Simulation summary

Formula & Symmetry & System & Method & Result & experiment \\
\hline
cadmium beryllium telluride (CdBeTe2) & Pmc21 & temperature: 600 K & r2SCAN+rVV10 & κph ∥ a 3.7 W/(m K); LTC along the b-axis 2.7 W/(m K); κL,c 2.8 W/(m K) & - \\
Fe4O3F5 & Cmcm & temperature: 300 K & r2SCAN+U & κph ∥ a 5.8 W/(m K); LTC along the b-axis 8.2 W/(m K); κL,c 6.5 W/(m K) & - \\
SrTe2 & I4/mcm & at 300 K & r2SCAN+rVV10 & lattice thermal conductivity 2.0 W/(m K); kL (no isotope scattering) 2.0 W/(m K); lattice thermal conductivity κL for 100 nm grains 1.5 W/(m K); lattice component of thermal diffusivity 1.7 mm²/s; volumetric heat capacity at constant volume 1.18 MJ/(m³ K); heat-capacity-weighted relative anharmonic linewidth (% of phonon frequency) 2.3 & - \\
potassium lead oxide (K4PbO4) & P-1 & temperature: 300 K & r²SCAN & κph ∥ a 1.3 W/(m K); LTC along the b-axis 1.2 W/(m K); κL,c 1.1 W/(m K) & - \\
barium gadolinium copper selenide (BaGdCuSe3) & Cmcm & temperature: 600 K & r2SCAN+rVV10 & κph ∥ a 1.5 W/(m K); LTC along the b-axis 0.74 W/(m K); κL,c 0.82 W/(m K) & - \\
MnSeO3 & P21/c & at 300 K & r2SCAN+U & κph ∥ a 0.87 W/(m K); LTC along the b-axis 0.82 W/(m K); κL,c 1.0 W/(m K) & - \\
Sr2SiSe2S2 & P21/m & temperature: 300 K & r2SCAN+rVV10 & κph ∥ a 0.81 W/(m K); LTC along the b-axis 1.0 W/(m K); κL,c 0.92 W/(m K) & - \\
BaCu4TiO(PO4)4 & P4212 & temperature: 300 K & r²SCAN & lattice thermal conductivity 2.7 W/(m K); kL (no isotope scattering) 2.7 W/(m K); lattice thermal conductivity κL for 100 nm grains 2.2 W/(m K); lattice component of thermal diffusivity 1.2 mm²/s; volumetric heat capacity at constant volume 2.29 MJ/(m³ K); heat-capacity-weighted relative anharmonic linewidth (% of phonon frequency) 1.5 & - \\
Cu2SnSeS2 & Cmc21 & temperature: 300 K & r²SCAN & κph ∥ a 4.4 W/(m K); LTC along the b-axis 5.0 W/(m K); κL,c 5.4 W/(m K) & - \\
MgZrN2 & Pnma & at 300 K & r²SCAN & lattice thermal conductivity 22 W/(m K); kL (no isotope scattering) 23 W/(m K); lattice thermal conductivity κL for 100 nm grains 10 W/(m K); lattice component of thermal diffusivity 9.4 mm²/s; volumetric heat capacity at constant volume 2.32 MJ/(m³ K); heat-capacity-weighted relative anharmonic linewidth (% of phonon frequency) 1.1 & - \\
Ca2ZnAsN & P21/m & temperature: 600 K & r²SCAN & κph ∥ a 2.0 W/(m K); LTC along the b-axis 2.7 W/(m K); κL,c 1.5 W/(m K) & - \\
calcium ruthenium oxide (Ca3RuO6) & P21/c & temperature: 300 K & r²SCAN & lattice thermal conductivity 3.0 W/(m K); kL (no isotope scattering) 3.0 W/(m K); lattice thermal conductivity κL for 100 nm grains 2.4 W/(m K); lattice component of thermal diffusivity 1.1 mm²/s; volumetric heat capacity at constant volume 2.63 MJ/(m³ K); heat-capacity-weighted relative anharmonic linewidth (% of phonon frequency) 3.3 & - \\
potassium manganese phosphide (KMnP) & P4/nmm & temperature: 600 K & r²SCAN & κph ∥ a 5.0 W/(m K); LTC along the b-axis 5.0 W/(m K); κL,c 1.1 W/(m K) & - \\
Y2Ru2O7 & Fd-3m & at 600 K & r²SCAN & lattice thermal conductivity 3.4 W/(m K); kL (no isotope scattering) 3.4 W/(m K); lattice thermal conductivity κL for 100 nm grains 2.4 W/(m K); lattice component of thermal diffusivity 1.0 mm²/s; volumetric heat capacity at constant volume 3.25 MJ/(m³ K); heat-capacity-weighted relative anharmonic linewidth (% of phonon frequency) 5.9 & - \\
α-magnesium dihydride & - & temperature: 300 K & r²SCAN & κph ∥ a 33 W/(m K); LTC along the b-axis 33 W/(m K); κL,c 48 W/(m K) & - \\
BiSc3S6 & P21/m & at 600 K & r²SCAN & lattice thermal conductivity 1.0 W/(m K); kL (no isotope scattering) 1.0 W/(m K); lattice thermal conductivity κL for 100 nm grains 0.97 W/(m K); lattice component of thermal diffusivity 0.52 mm²/s; volumetric heat capacity at constant volume 1.93 MJ/(m³ K); heat-capacity-weighted relative anharmonic linewidth (% of phonon frequency) 7.0 & - \\
scacchite (manganous chloride) & - & temperature: 300 K & r2SCAN+U+rVV10 & lattice thermal conductivity 4.1 W/(m K); kL (no isotope scattering) 4.2 W/(m K); lattice thermal conductivity κL for 100 nm grains 3.2 W/(m K); lattice component of thermal diffusivity 2.4 mm²/s; volumetric heat capacity at constant volume 1.70 MJ/(m³ K); heat-capacity-weighted relative anharmonic linewidth (% of phonon frequency) 3.1 & - \\
lanthanum copper zinc phosphide (LaCuZnP2) & P3m1 & temperature: 600 K & r²SCAN & κph ∥ a 2.8 W/(m K); LTC along the b-axis 2.8 W/(m K); κL,c 1.3 W/(m K) & - \\
NiSO4 (nickelous sulfate) & Cmcm & temperature: 300 K & r2SCAN+U & κph ∥ a 13 W/(m K); LTC along the b-axis 9.6 W/(m K); κL,c 9.3 W/(m K) & - \\
SrLaON & Pmma & at 600 K & r²SCAN & κph ∥ a 7.0 W/(m K); LTC along the b-axis 4.1 W/(m K); κL,c 3.9 W/(m K) & - \\
Hf2ON2 & I4/mmm & at 600 K & r²SCAN & lattice thermal conductivity 12 W/(m K); kL (no isotope scattering) 12 W/(m K); lattice thermal conductivity κL for 100 nm grains 7.5 W/(m K); lattice component of thermal diffusivity 5.4 mm²/s; volumetric heat capacity at constant volume 2.20 MJ/(m³ K); heat-capacity-weighted relative anharmonic linewidth (% of phonon frequency) 3.1 & - \\
LaYS3 (lanthanum yttrium sulfide) & Pnma & temperature: 600 K & r²SCAN & lattice thermal conductivity 1.4 W/(m K); kL (no isotope scattering) 1.4 W/(m K); lattice thermal conductivity κL for 100 nm grains 1.2 W/(m K); lattice component of thermal diffusivity 0.79 mm²/s; volumetric heat capacity at constant volume 1.73 MJ/(m³ K); heat-capacity-weighted relative anharmonic linewidth (% of phonon frequency) 4.8 & - \\
Er3CrS6 & Pnnm & at 600 K & r²SCAN & κph ∥ a 0.78 W/(m K); LTC along the b-axis 0.95 W/(m K); κL,c 2.5 W/(m K) & - \\
Eu2H3Cl & P-3m1 & temperature: 300 K & r²SCAN & lattice thermal conductivity 2.9 W/(m K); kL (no isotope scattering) 2.9 W/(m K); lattice thermal conductivity κL for 100 nm grains 2.3 W/(m K); lattice component of thermal diffusivity 1.7 mm²/s; volumetric heat capacity at constant volume 1.69 MJ/(m³ K); heat-capacity-weighted relative anharmonic linewidth (% of phonon frequency) 4.0 & - \\
CaNiSi2O6 & C2/c & temperature: 600 K & r2SCAN+U & lattice thermal conductivity 4.2 W/(m K); kL (no isotope scattering) 4.2 W/(m K); lattice thermal conductivity κL for 100 nm grains 3.6 W/(m K); lattice component of thermal diffusivity 1.3 mm²/s; volumetric heat capacity at constant volume 3.33 MJ/(m³ K); heat-capacity-weighted relative anharmonic linewidth (% of phonon frequency) 2.9 & - \\
zinc blende aluminum monophosphide & - & temperature: 300 K & r²SCAN & lattice thermal conductivity 110 W/(m K); kL (no isotope scattering) 110 W/(m K); lattice thermal conductivity κL for 100 nm grains 37 W/(m K); lattice component of thermal diffusivity 65 mm²/s; volumetric heat capacity at constant volume 1.65 MJ/(m³ K); heat-capacity-weighted relative anharmonic linewidth (% of phonon frequency) 0.28 & thermal conductivity 92 W/(m K) (cubic) \\
LiGeBO4 & I-4 & temperature: 300 K & r²SCAN & lattice thermal conductivity 22 W/(m K); kL (no isotope scattering) 23 W/(m K); lattice thermal conductivity κL for 100 nm grains 12 W/(m K); lattice component of thermal diffusivity 8.6 mm²/s; volumetric heat capacity at constant volume 2.53 MJ/(m³ K); heat-capacity-weighted relative anharmonic linewidth (% of phonon frequency) 0.82 & - \\
lanthanum copper sulfide (La2CuS4) & P21/c & temperature: 300 K & r²SCAN & lattice thermal conductivity 0.58 W/(m K); kL (no isotope scattering) 0.58 W/(m K); lattice thermal conductivity κL for 100 nm grains 0.53 W/(m K); lattice component of thermal diffusivity 0.33 mm²/s; volumetric heat capacity at constant volume 1.73 MJ/(m³ K); heat-capacity-weighted relative anharmonic linewidth (% of phonon frequency) 5.7 & - \\
magnesium gallium chromium sulfide (Mg2GaCr3S8) & R-3m & temperature: 300 K & r²SCAN & κph ∥ a 11 W/(m K); LTC along the b-axis 11 W/(m K); κL,c 10 W/(m K) & - \\
lithium gadolinium phosphide (Li3GdP2) & P-3m1 & temperature: 600 K & r²SCAN & κph ∥ a 2.2 W/(m K); LTC along the b-axis 2.2 W/(m K); κL,c 1.8 W/(m K) & - \\
cesium gadolinium molybdenum oxide (CsGdMo2O8) & P2/c & temperature: 600 K & r²SCAN & lattice thermal conductivity 0.82 W/(m K); kL (no isotope scattering) 0.83 W/(m K); lattice thermal conductivity κL for 100 nm grains 0.81 W/(m K); lattice component of thermal diffusivity 0.36 mm²/s; volumetric heat capacity at constant volume 2.30 MJ/(m³ K); heat-capacity-weighted relative anharmonic linewidth (% of phonon frequency) 7.7 & - \\
SrMo2O4(AsO4)2 & P21/c & temperature: 300 K & r²SCAN & κph ∥ a 2.1 W/(m K); LTC along the b-axis 1.1 W/(m K); κL,c 1.4 W/(m K) & - \\